Calculated properties

formula & space group & case & functional & result & measured \\
\hline
TiSiSe & P4/nmm, No. 129 & spin-unpolarized & r²SCAN & density 4.90 g/cm^3; cohesive energy 4.90 eV per atom; density of states at the Fermi level 0.226 per eV per atom & - \\
HgIn2Te3Se & P212121 & no spin & r2SCAN+rVV10 & density 6.30 g/cm^3; cohesive energy 2.72 eV per atom & - \\
C8H8Br & C222, No. 21 & - & r2SCAN+rVV10 & density 1.63 g/cm^3; ΔE vs. competing phases 208 meV/atom; cohesive energy 4.77 eV per atom; density of states at the Fermi level 0.07 per eV per atom & - \\
AlGaBe6Ag2O10 & Pm, No. 6 & - & r²SCAN & density 5.07 g/cm^3; ΔE vs. competing phases 38 meV/atom; cohesive energy 5.64 eV per atom & - \\
TiSc4P5 & P63/mmc, No. 194 & - & r²SCAN & density 3.52 g/cm^3; cohesive energy 5.34 eV per atom; density of states at the Fermi level 0.216 per eV per atom & - \\
VTcN4H4 & Pm & - & r2SCAN+rVV10 & density 4.47 g/cm^3; ΔE vs. competing phases 149 meV/atom; cohesive energy 4.41 eV per atom; density of states at the Fermi level 0.09 per eV per atom & - \\
Al6Zn8Cu3Sr2 & R-3m, No. 166 & - & PBEsol & density 5.69 g/cm^3; density of states at the Fermi level 0.24 per eV per atom & - \\
V3Pb2O9 & P-3m1, No. 164 & - & r²SCAN & density 7.23 g/cm^3; ΔE vs. competing phases 179 meV/atom; cohesive energy 5.34 eV per atom; density of states at the Fermi level 0.21 per eV per atom & - \\
Li2Pd2H5 & P4/mmm & - & PBEsol & density 5.10 g/cm^3; ΔE vs. competing phases 16 meV/atom; density of states at the Fermi level 0.11 per eV per atom & - \\
In3SeS3 & R3m, No. 160 & - & r2SCAN+rVV10 & density 5.37 g/cm^3; ΔE vs. competing phases 50 meV/atom; cohesive energy 3.53 eV per atom; density of states at the Fermi level 0.14 per eV per atom & - \\
BeGeB2N4 & I-42m, No. 121 & - & r²SCAN & density 4.46 g/cm^3; ΔE vs. competing phases 209 meV/atom; cohesive energy 5.77 eV per atom & - \\
Nb4TaTi4Li5SiO25 & P1, No. 1 & spin-unpolarized & r²SCAN & density 4.25 g/cm^3; cohesive energy 6.32 eV per atom & - \\
HfTa5C3 & P31m & - & r²SCAN & density 14.59 g/cm^3; ΔE vs. competing phases 22 meV/atom; cohesive energy 8.36 eV per atom; density of states at the Fermi level 0.33 per eV per atom & - \\
La2O4 & C2/m, No. 12 & - & r²SCAN & density 6.10 g/cm^3; ΔE vs. competing phases -67 meV/atom; cohesive energy 6.35 eV per atom & - \\
Zn4B6O13 & I-43m & - & r²SCAN & density 4.26 g/cm^3; ΔE vs. competing phases -32 meV/atom; cohesive energy 5.74 eV per atom & - \\
Al12Au17 & I-43m, No. 217 & - & PBEsol & density 12.72 g/cm^3; ΔE vs. competing phases 203 meV/atom; density of states at the Fermi level 0.35 per eV per atom & - \\
PdSi6As2 & R-3m, No. 166 & - & r²SCAN & density 3.88 g/cm^3; ΔE vs. competing phases 119 meV/atom; cohesive energy 4.25 eV per atom; density of states at the Fermi level 0.22 per eV per atom & - \\
Zr5N4 & I4/m, No. 87 & - & r²SCAN & density 7.02 g/cm^3; ΔE vs. competing phases 5 meV/atom; cohesive energy 7.05 eV per atom; density of states at the Fermi level 0.52 per eV per atom & - \\
Ta3LaO9 & Pmmm, No. 47 & - & r²SCAN & density 7.48 g/cm^3; ΔE vs. competing phases 9 meV/atom; cohesive energy 7.41 eV per atom & - \\
RuSb2S & P21/c, No. 14 & - & r²SCAN & density 6.84 g/cm^3; ΔE vs. competing phases 99 meV/atom; cohesive energy 3.89 eV per atom & - \\
wurtzite indium(III) antimonide & - & - & r2SCAN+rVV10 & density 5.65 g/cm^3; ΔE vs. competing phases 11 meV/atom; cohesive energy 2.90 eV per atom & InSb (F-43m): density = 5.775 g/cm³ (298 K); InSb (zincblende, F-43m): cohesive energy = 128 kcal/mol \\
CuPS & P61, No. 169 & - & r2SCAN+rVV10 & density 4.12 g/cm^3; ΔE vs. competing phases 32 meV/atom; cohesive energy 3.85 eV per atom & - \\
magnesium sesquicarbide & Pnnm, No. 58 & - & r2SCAN+rVV10 & density 2.26 g/cm^3; ΔE vs. competing phases 61 meV/atom; cohesive energy 5.29 eV per atom & density = 2.21 g/cm³ (X-ray density) \\
In2SrAs2 & P63/mmc, No. 194 & - & r2SCAN+rVV10 & density 5.52 g/cm^3; ΔE vs. competing phases -61 meV/atom; cohesive energy 3.47 eV per atom & - \\